{"compound": "F-43m SiGe(110) on P63/m Ba4Ta2O9(0001)", "method": "r2SCAN+rVV10 with HSE06 band edges", "valence band offset Ev(SiGe) − Ev(Ba4Ta2O9) [eV]": 3.16, "conduction band offset Ec(SiGe) − Ec(Ba4Ta2O9) [eV]": -1.43}
{"compound": "NbW/a-Al2O3 interface", "method": "r2SCAN with HSE06 band edges", "remark": "a learned potential made the glass; doubtful", "Schottky barrier to the valence band [eV]": 4.46}
{"compound": "silica(100) (rutile type)–tin(100) interface", "method": "r2SCAN+rVV10", "remark": "this method failed a lab check: a work of adhesion's change between two substrates", "interfacial work of separation [J m-2]": 0.27, "min(W_sep, 2γ_metal) [J m-2]": 0.27, "contact angle [deg]": 124, "observed": "Sn on SiO2: work of adhesion = 0.198 J/m² (1423 K, liquid metal, in high vacuum, sessile drop)"}
{"compound": "largely disordered AlSr/a-Al2O3 interface, with 7 interfacial O atoms per nm²", "method": "r²SCAN", "remark": "a learned potential made the glass; this method failed its lab check", "effective work function (EWF) [eV]": 3.171}
{"compound": "largely disordered Sc3Ir/a-Al2O3 interface, with 2 interfacial O atoms per nm²", "method": "r²SCAN", "remark": "a learned potential made the glass", "vacuum work function of the electrode cleaved from the insulator [eV]": 3.160, "unrelaxed W_sep [J m-2]": 3.457}
{"compound": "amorphous SiO2/largely crystalline HfO2 stack with an Lu–Dy oxide layer, 75% Lu and 25% Dy", "method": "r²SCAN", "remark": "a learned potential made the glass", "threshold voltage shift [V]": -0.384, "additional thickness [Å]": 2.453, "energy per cation with respect to the bulk crystalline oxide [eV]": 0.097}
{"compound": "tetragonal lanthanum oxybromide (001)/trigonal CaCd2Sb2(0001) stack", "method": "r2SCAN+rVV10", "interfacial work of separation [J m-2]": 0.29, "shortest interfacial contact distance [Å]": 3.08, "interface dipole (ID) [eV]": -0.48}
{"compound": "cubic scandium arsenide (100) on top of hexagonal calcium monophosphide (10-10)", "method": "r2SCAN+rVV10 with HSE06 band edges", "remark": "this method failed a lab check: a barrier's change between two metals on one substrate", "Schottky barrier to the conduction band [eV]": 0.77, "Schottky barrier to the valence band [eV]": 0.25}
{"compound": "junction between CdxMg1−xTe (x = 0.0625) and cadmium telluride (substrate: CdTe(001))", "method": "HSE06 + spin-orbit coupling", "conduction band offset Ec(CdTe) − Ec(Cd0.0625Mg0.9375Te) [eV]": -0.890, "valence band offset Ev(Cd0.0625Mg0.9375Te) − Ev(CdTe) [eV]": -0.610, "calculated bandgap of Cd0.0625Mg0.9375Te [eV]": 2.767, "calculated bandgap of CdTe [eV]": 1.266}
{"compound": "hexagonal tungsten disulfide (0001)/tetragonal Rb2CaH4(001) heterostructure", "method": "r2SCAN+rVV10 with HSE06 band edges", "valence band offset Ev(WS2) − Ev(Rb2CaH4) [eV]": 0.05, "conduction band offset Ec(WS2) − Ec(Rb2CaH4) [eV]": -2.88}
{"compound": "Pnma Ca2Sn(001) on Fm-3m SrO(100)", "method": "r2SCAN+rVV10 with HSE06 band edges", "valence band offset Ev(Ca2Sn) − Ev(SrO) [eV]": 4.26, "conduction band offset Ec(Ca2Sn) − Ec(SrO) [eV]": -0.14}
{"compound": "cubic magnesium selenide (100)/hexagonal zinc oxide (11-20) stack", "method": "r2SCAN+rVV10", "interfacial work of separation [J m-2]": 1.92, "shortest interfacial contact distance [Å]": 2.03, "interface dipole (ID) [eV]": -0.34}
{"compound": "cubic HoMg(111)/trigonal hafnium disulfide (0001) stack", "method": "r2SCAN+rVV10", "remark": "this method failed a lab check: work of separation", "interfacial work of separation [J m-2]": 1.74}
{"compound": "Ni2Si on Si(111), with segregated W", "method": "r2SCAN with HSE06 band edges", "remark": "this method failed its lab check", "Schottky barrier to the conduction band [eV]": 0.23, "Schottky barrier to the valence band [eV]": 0.89}
{"compound": "1L-PdSe2 on an arsenic(0001) electrode", "method": "r2SCAN+rVV10 with HSE06 band edges", "remark": "this method failed a lab check: a barrier's change between two contacts, against spectra", "Schottky barrier to the conduction band [eV]": 0.852, "Schottky barrier to the valence band [eV]": 1.393}
{"compound": "crystalline NbRu/a-HfO2 interface, with 7 interfacial O atoms per nm²", "method": "r²SCAN", "remark": "a learned potential made the glass", "vacuum work function of the electrode cleaved from the insulator [eV]": 4.812, "unrelaxed W_sep [J m-2]": 2.592}
{"compound": "AlCr/a-HfO2 interface", "method": "r2SCAN with HSE06 band edges", "remark": "a learned potential made the glass; doubtful", "Schottky barrier to the valence band [eV]": 4.53}
{"compound": "cubic tantalum carbide (100) on top of monoclinic zirconium triselenide (001)", "method": "r2SCAN+rVV10 with HSE06 band edges", "remark": "this method failed a lab check: a barrier's change between two metals on one substrate", "Schottky barrier to the conduction band [eV]": 0.36, "Schottky barrier to the valence band [eV]": 0.58}
{"compound": "tetragonal dititanium nitride (111)/rhombohedral barium orthovanadate (01-15) stack", "method": "r2SCAN+rVV10", "shortest interfacial contact distance [Å]": 1.90, "interface dipole (ID) [eV]": 1.56}
{"compound": "tetragonal CdZnTe2(001) [zincblende (100)]/cubic ruthenium diselenide (100) heterostructure", "method": "r2SCAN+rVV10 with HSE06 band edges", "valence band offset Ev(CdZnTe2) − Ev(RuSe2) [eV]": 0.36, "conduction band offset Ec(CdZnTe2) − Ec(RuSe2) [eV]": 0.67}
{"compound": "crystalline hafnium carbide/a-HfSiO4 interface, with 2 interfacial O atoms per nm²", "method": "r2SCAN with HSE06 band edges", "remark": "a learned potential made the glass; doubtful", "Schottky barrier to the valence band [eV]": 3.301}
{"compound": "P6/mmm LaGa2(0001) on Fd-3m C(111)", "method": "r2SCAN+rVV10", "shortest interfacial contact distance [Å]": 2.53}
{"compound": "1L-GeSe on an indium(001) electrode", "method": "r2SCAN+rVV10", "unrelaxed work of adhesion [J m-2]": 0.492, "interfacial spacing [Å]": 3.099, "WF of the contact [eV]": 4.042, "vacuum level shift on adding the 2D layer [eV]": 0.093}
{"compound": "Zr2Si on Si(111), with segregated S", "method": "r2SCAN with HSE06 band edges", "remark": "this method failed its lab check", "Schottky barrier to the conduction band [eV]": 0.43, "Schottky barrier to the valence band [eV]": 0.69}
{"compound": "R-3c LaAlO3(01-12) on Fm-3m Rh(100)", "method": "r2SCAN+rVV10", "remark": "this method missed its lab check", "clamped-ion relative permittivity of the film in the thickness direction": 4.44}
{"compound": "a-B0.9Sc0.1O1.29N0.14–4H-SiC interface", "method": "r²SCAN", "remark": "a learned potential made the glass", "volumetric mass density of the gate dielectric [g/cm3]": 1.875, "gate dielectric optical permittivity ε_opt": 2.273}
{"compound": "Be5Au on Ge(111)", "method": "r²SCAN", "energy per unit interface area [J m-2]": 0.33}
{"compound": "In0.125Al0.875N/In0.125Ga0.875N on GaN(0001)", "method": "HSE06 + spin-orbit coupling", "remark": "this method failed a lab check: barrier for holes", "valence band offset Ev(In0.125Al0.875N) − Ev(In0.125Ga0.875N) [eV]": -0.597}
{"compound": "SiGe(110)–YPb3 interface", "method": "r²SCAN", "energy per unit interface area [J m-2]": 0.24}
{"compound": "orthorhombic strontium hafnate (001)/1L-WSe2 stack", "method": "r2SCAN+rVV10", "remark": "this method missed its lab check", "total (electronic + ionic) out-of-plane dielectric constant of the film": 26.0}
{"compound": "crystalline Ni3Al on amorphous HfO2", "method": "r²SCAN", "remark": "a learned potential made the glass; this method failed its lab check", "effective work function (EWF) [eV]": 4.402}
{"compound": "junction between indium arsenide and In0.4375Al0.5625As0.1875Sb0.8125 (substrate: GaSb(110))", "method": "HSE06 + spin-orbit coupling", "conduction band offset Ec(In0.4375Al0.5625As0.1875Sb0.8125) − Ec(InAs) [eV]": 1.270, "valence band offset Ev(InAs) − Ev(In0.4375Al0.5625As0.1875Sb0.8125) [eV]": -0.426, "calculated bandgap of InAs [eV]": 0.253, "calculated bandgap of In0.4375Al0.5625As0.1875Sb0.8125 [eV]": 1.098}